Within LDA, TiVWN3 in P3m1 is found to have a density of states within about 0.2 eV of the Fermi level of 0.510 states/eV per atom. Within LDA, L21 CrCo2Al (+1.5% biaxial strain in the (111) plane) is found to have a density of states within about 0.2 eV of the Fermi level of 1.076 states/eV per atom, a mean Fermi velocity of 1.194 10⁵ m/s, a spin polarisation near the Fermi level of 96.26 % and a largest spin moment on one atom of 1.395 μB. Within PBE+rVV10L, Fe2IrNi5 in I4/mmm (at 16 GPa) is found to have a density of states within about 0.2 eV of the Fermi level of 0.920 states/eV per atom, a spin polarisation near the Fermi level of -32.39 % and a largest spin moment on one atom of 2.764 μB. Within GGA-PBEsol, IrPt in P4/mmm is found to have a density of states within about 0.2 eV of the Fermi level of 1.370 states/eV per atom and a mean Fermi velocity of 4.557 10⁵ m/s. Within LDA, Au2CuClBr2 in P3m1 (remark: doubtful) is found to have a density of states within about 0.2 eV of the Fermi level of 0.307 states/eV per atom. Zr2CoNiIn in Cmmm (+1.5% biaxial strain in the (001) plane, other dimensions held) was studied in vdW-DF2, where its density of states within about 0.2 eV of the Fermi level equals 0.676 states/eV per atom. Within LDA, TiMoH in Amm2 (-2.4% biaxial strain in the (001) plane) is found to have a density of states within about 0.2 eV of the Fermi level of 0.647 states/eV per atom and a mean Fermi velocity of 4.344 10⁵ m/s. InBP2 in R3m was studied in LDA, where its density of states within about 0.2 eV of the Fermi level equals 0.089 states/eV per atom. Within PW91, hcp Cd in P63/mmc is found to have a density of states within about 0.2 eV of the Fermi level of 0.343 states/eV per atom, a Drude plasma energy (mean over directions) of 8.291 eV, a Drude plasma energy (in the basal plane) of 8.136 eV, a Drude plasma energy (along c) of 8.593 eV, a resistivity times mean free path, ρλ (mean over directions) of 10.01 10⁻¹⁶ Ω m² and a resistivity times mean free path, ρλ (in the basal plane) of 10.01 10⁻¹⁶ Ω m². Within r²SCAN, TaVS5 in I4mm (at 4 GPa) is found to have a density of states within about 0.2 eV of the Fermi level of 0.493 states/eV per atom. CsCl-type IrAl was studied in GGA-PBE (remark: doubtful), where its density of states within about 0.2 eV of the Fermi level equals 0.240 states/eV per atom and its mean Fermi velocity equals 3.819 10⁵ m/s. Within GGA-PBEsol, delta′-niobium(III) nitride (started as P63/mmc) is found to have a density of states within about 0.2 eV of the Fermi level of 0.202 states/eV per atom, a mean Fermi velocity of 4.742 10⁵ m/s and an energy relative to the rocksalt structure of -154.8 meV/atom.